DFT results

Within PBE, Na₂PtO₂ (space group Immm) (-2.4% biaxial strain in the (001) plane) is found to have a first-shell O bond distance (max.) of 2.059 Å and a strain perpendicular to the (001) plane of 1.913 %.